Simulation summary

* FeNi₁₅Al₄ in P4/mmm: r2SCAN meta-GGA saturation magnetization 0.48 T, spin polarisation P(EF) -54 %